Simulation summary

C$_3$H$_5$P$_3$O$_8$ (#36) by rVV10 => lowest zone-centre optic mode frequency (negative when imaginary) 29.95 cm-1
Pt3Co5Pd2 (P3m1) by r2SCAN => mean density of states in a window of roughly ±0.2 eV centred on E$_F$ 0.833 states/eV per atom, spin polarization near the Fermi level -63.17 %, largest atomic spin magnetic moment 2.226 Bohr magnetons